Simulation summary

We ran DFT-r2SCAN on tetragonal V₅Si₃ (evaluated at temperature T = 300 K) and found that its median free path of the heat carriers is 43 nm, its median vg (heat carriers) is 4.2 km/s and its median phonon lifetime (heat-carrying modes) is 9.8 ps.
We ran r2SCAN+U on CaNiF₆ (R3̄) and found that its E_f is -2.59 eV per atom.
When BaCuScSe₃ (Cmcm) (evaluated at temperature T = 300 K) is calculated with DFT-r2SCAN, the cubic anharmonic force as a percentage of the harmonic force at classical thermal displacements is 22, the percentage of the inverse lifetime of heat-carrying phonons due to four-phonon collisions is 10 and the 100 × κC/(κP + κC) is 7.
When AgCrZrS₄ (P2/m) is calculated with DFT-r2SCAN, the vibrational Helmholtz free energy at 50 K is 37 meV per atom, the vibrational Helmholtz free energy at 100 K is 33 meV per atom, the vibrational Helmholtz free energy at 200 K is 16 meV per atom, the vibrational Helmholtz free energy at 298 K is -12 meV per atom, the vibrational Helmholtz free energy at 600 K is -138 meV per atom and the vibrational Helmholtz free energy at 1000 K is -364 meV per atom.
We ran HSE06 with spin–orbit coupling on holes in BaSrBiSbO6 (R3) and found that its maximum PF/τ at 300 K is 25 ×10¹⁰ W/(m K² s), its maximum PF/τ at 600 K is 48 ×10¹⁰ W/(m K² s) and its maximum PF/τ at 900 K is 63 ×10¹⁰ W/(m K² s).
We ran r2SCAN+U and r2SCAN on AlWO₄ (C2/m) and found that its frequency of the strongest Raman-active phonon is 256 1/cm, its percent area of the most intense Raman band is 29, its differential Raman cross section per unit volume of the strongest line is 640 ×10⁻⁹ per cm per sr, its total Raman scattering efficiency is 2200 ×10⁻⁹ per cm per sr and its mean optical dielectric constant is 5.32.
We ran DFT-r2SCAN on BaZnF₅ (Immm) (remark: has imaginary modes; without LO-TO splitting) and found that its top zone-centre optical mode is 552 1/cm.
We ran PBEsol with spin–orbit coupling on Ba₂PtCu (R3m) and found that its dimensionless electron–phonon coupling (EPC) strength λ is 0.35, its relative contribution of the three lowest phonon branches to λ is 43 %, its superconducting Tc is 0.00 K, its Tc^aniso is 0.00 K, its Sommerfeld constant γ including the electron-phonon factor (1 + λ) is 13 mJ/(K² mol of formula units) and its total DOS at the Fermi level (both spins) is 1.04 per eV per atom.
When Pt₅InSi (P4/mmm) is calculated with DFT-r2SCAN, the average on-site force constant of Pt is 163 N/m, the average on-site force constant of In is 129 N/m and the average on-site force constant of Si is 190 N/m.
When alpha-BeBr₂ is calculated with r2SCAN+rVV10, the E_hull is 0.0 meV per atom, the cohesive energy of the solid is 3.42 eV per atom and the ρ is 3.57 g/cm^3. Experimentally, BeBr2 (Ibam) has a cohesive energy of 220.1 kcal/mol and a density of 3.465 g/cm³ (orthorhombic, 298 K).
When negative charge carriers (e⁻) in La₄O₄Se₃ (Amm2) is calculated with r2SCAN with spin–orbit coupling, the Seebeck coefficient at 300 K and a carrier concentration of 1e+18 cm⁻³ is -476 uV/K, the Seebeck coefficient at 300 K and a carrier concentration of 1e+19 cm⁻³ is -283 uV/K, the Seebeck coefficient at 300 K and a carrier concentration of 1e+20 cm⁻³ is -129 uV/K and the Seebeck coefficient at 300 K and a carrier concentration of 1e+21 cm⁻³ is -43 uV/K.
When BaZn2Si2O7 (Cmcm) (at 300 K) is calculated with DFT-r2SCAN, the frequency at 50% cumulative lattice thermal conductivity is 50 1/cm and the frequency at 90% cumulative lattice thermal conductivity is 140 1/cm.
We ran DFT-r2SCAN on RbGd₃F₁₀ (P6₃mc) and found that its magnetization M is 0.00 μB per atom.
When electrons in C10H8CdCl2N2 (Pban) is calculated with r2SCAN with spin–orbit coupling (remark: The electrons are so heavy that they may hop rather than move in bands, which the calculation assumes), the Seebeck coefficient at 900 K and a carrier concentration of 1e+18 cm⁻³ is -755 uV/K, the Seebeck coefficient at 900 K and a carrier concentration of 1e+19 cm⁻³ is -557 uV/K, the Seebeck coefficient at 900 K and a carrier concentration of 1e+20 cm⁻³ is -358 uV/K and the Seebeck coefficient at 900 K and a carrier concentration of 1e+21 cm⁻³ is -151 uV/K.
We ran r2SCAN with spin–orbit coupling on free holes in MgBeSe₂ (I4̄2d) and found that its Seebeck coefficient at 300 K and a carrier concentration of 1e+18 cm⁻³ is 529 uV/K, its Seebeck coefficient at 300 K and a carrier concentration of 1e+19 cm⁻³ is 337 uV/K, its Seebeck coefficient at 300 K and a carrier concentration of 1e+20 cm⁻³ is 170 uV/K and its Seebeck coefficient at 300 K and a carrier concentration of 1e+21 cm⁻³ is 59 uV/K.
We ran r2SCAN+rVV10 and r2SCAN on zinc blende GaSb (remark: signs depend on the cell's orientation) and found that its piezoelectric polarisation per unit strain, e14 is -0.22 C m⁻². Measurements on GaSb (F-43m) find a piezoelectric coefficient e14 of -0.13 C/m².
We ran r2SCAN+rVV10 on Gd₂NBr₃ (P1̄) (evaluated at temperature T = 300 K) and found that its lattice contribution to the thermal conductivity is 0.88 W m⁻¹ K⁻¹, its kL (no isotope scattering) is 0.88 W m⁻¹ K⁻¹, its lattice contribution to the thermal conductivity with 100 nm grains is 0.76 W m⁻¹ K⁻¹, its thermal diffusivity due to phonons is 0.61 mm²/s, its isochoric heat capacity per unit volume is 1.44 MJ/(m³ K) and its anharmonic phonon linewidth as a percentage of phonon frequency (weighted by heat capacity) is 3.5.
We ran DFT-r2SCAN on inverse spinel MgGa₂O₄ (Imma) and found that its shortest Ga–O distance is 1.86 Å and its shortest Mg–O distance is 2.04 Å.
When Bi4Te3S3 (R3m) (at 300 K) is calculated with r2SCAN+rVV10, the 50% quantile of the κL-weighted phonon frequency distribution for a 100 nm grain size is 29 1/cm and the 90% quantile of the κL-weighted phonon frequency distribution for a 100 nm grain size is 105 1/cm.
We ran r2SCAN+rVV10 on RbSn₂Cl₅ (I4/mcm) and found that its rate of change of the top mode's frequency with pressure is -5.1 cm-1/GPa, its Gruneisen parameter of the highest phonon mode is -0.33, its lowest mode gamma of vibrations at 50 cm-1 or higher is -0.45 and its bulk modulus B is 17 GPa.
We ran DFT-r2SCAN on kappa-phase Zr₉Mo₄Co and found that its rate of change of the top mode's frequency with pressure is 3.2 cm-1/GPa, its Gruneisen parameter of the highest phonon mode is 1.76, its lowest mode gamma of vibrations at 50 cm-1 or higher is -0.4 and its bulk modulus B is 135 GPa.
When MgBe₂P₂ (P3̄m1) is calculated with HSE06 with spin–orbit coupling, the intrinsic Seebeck coefficient at 600 K is -406 uV/K and the intrinsic Seebeck coefficient at 900 K is -256 uV/K.
We ran r2SCAN+U on SrCoTeO₆ (C2) and found that its E_hull is 2 meV per atom, its ρ is 5.15 g/cm^3 and its spin-orbit-corrected formation energy per atom is -1.704 eV per atom.
When holes in VSbO5 (C2/c) is calculated with r2SCAN with spin–orbit coupling, the Seebeck coefficient at 300 K and a carrier concentration of 1e+18 cm⁻³ is 711 uV/K, the Seebeck coefficient at 300 K and a carrier concentration of 1e+19 cm⁻³ is 513 uV/K, the Seebeck coefficient at 300 K and a carrier concentration of 1e+20 cm⁻³ is 319 uV/K and the Seebeck coefficient at 300 K and a carrier concentration of 1e+21 cm⁻³ is 148 uV/K.
When LaRu₂Al₂B (P4/mmm) is calculated with DFT-r2SCAN, the maximum phonon energy is 84 meV.
We ran r2SCAN with spin–orbit coupling on electrons in AgAlTeSe (I212121) and found that its Seebeck coefficient at 600 K and a carrier concentration of 1e+18 cm⁻³ is -359 uV/K, its Seebeck coefficient at 600 K and a carrier concentration of 1e+19 cm⁻³ is -176 uV/K and its Seebeck coefficient at 600 K and a carrier concentration of 1e+20 cm⁻³ is -57 uV/K.
When AgTaS₃ (Cmcm) is calculated with DFT-r2SCAN, the rate of change of the top mode's frequency with pressure is 3.5 cm-1/GPa, the Gruneisen parameter of the highest phonon mode is 0.78, the lowest mode gamma of vibrations at 50 cm-1 or higher is 0.07 and the bulk modulus B is 88 GPa.
When BiMn2O2(PO4) (Pnma) is calculated with r2SCAN+U, the vibrational Helmholtz free energy at 50 K is 71 meV per atom, the vibrational Helmholtz free energy at 100 K is 69 meV per atom, the vibrational Helmholtz free energy at 200 K is 58 meV per atom, the vibrational Helmholtz free energy at 298 K is 39 meV per atom, the vibrational Helmholtz free energy at 600 K is -53 meV per atom and the vibrational Helmholtz free energy at 1000 K is -229 meV per atom.
When Ba5P2O2 (Ima2) is calculated with r2SCAN with spin–orbit coupling, the number density of carriers of each sign without doping at 900 K is 2e+16 cm⁻³.
When Ba₆TeS₅ (C2/m) is calculated with r2SCAN+rVV10, the phonon cut-off frequency ν_max is 251 1/cm, the highest LO phonon frequency at Γ is 251 1/cm, the average phonon wavenumber is 122 1/cm, the Debye temperature θD from the average phonon frequency is 235 K, the largest gap in the vibrational density of states (VDOS) is 0 1/cm and the zero-point vibrational energy is 22.7 meV per atom.
We ran DFT-r2SCAN on CaSn (Cmcm) and found that its plasma frequency is 2.9 eV, its r.m.s. band velocity at the Fermi level is 0.50 ×10⁶ m/s, its Allen–Dynes logarithmically averaged phonon energy is 12 meV, its Allen–Dynes root-mean-square phonon frequency ω2 is 14 meV, its λ⟨(ħω)²⟩ is 61 meV² and its phonon energy at which the cumulative electron-phonon coupling λ(ω) reaches half its total is 12 meV.
When negative charge carriers (e⁻) in triclinic RhBi₂ is calculated with HSE06 with spin–orbit coupling, the maximum PF/τ at 300 K is 3.0 ×10¹⁰ W/(m K² s), the maximum PF/τ at 600 K is 6.6 ×10¹⁰ W/(m K² s) and the maximum PF/τ at 900 K is 6.5 ×10¹⁰ W/(m K² s).